At the SG4 level, orthorhombic Zr3Pt3ZnGa2 (Amm2) (remark: doubtful: it includes the strain energy of another functional's geometry) shows a mixing energy relative to ZrPtGa and ZrPtZn in the P-62m structure of -5.049 meV atom⁻¹. At the SG4 level, orthorhombic Zr3Pt3Zn2Ga (Amm2) (remark: doubtful: it includes the strain energy of another functional's geometry) shows a mixing energy relative to ZrPtGa and ZrPtZn in the P-62m structure of -1.801 meV atom⁻¹.